Simulation summary

According to DFT-r2SCAN, DyGa3 (Pm-3m) has an ε2 at 3 eV excluding the intraband (Drude) term of 14 and an ε2 at 5 eV excluding the intraband (Drude) term of 5.8.